amorphous InGaZnO4, Ga atom (bonded to 4 O; 3.86 Å from the defect) at an O vacancy holding two H (charge +2; as one H on metal and a hydroxyl; the missing O was bonded to 3 In and 1 Zn; nearest metals In at 1.8 Å, Zn at 2.0 Å, In at 2.4 Å, In at 2.6 Å and Ga at 3.5 Å) by r2SCAN (remark: such values missed their lab check; a learned potential made the glass; includes a lasting rearrangement of the glass) → quadrupole coupling C_Q of ⁷¹Ga 9.9 MHz, field-gradient asymmetry η 0.84